Simulation summary

compound & symmetry & case & functional & remark & result \\
\hline
potassium tantalum arsenide KTaAs2 & I-42d & under biaxial strain of +0.8% in the (001) plane & GGA-PBEsol & without LO-TO splitting & highest Γ-point phonon frequency 295 cm^-1 \\
Ga4Se3S & P63mc & - & HSE06+D3(BJ) & - & volume per atom 22.9 Å³/atom \\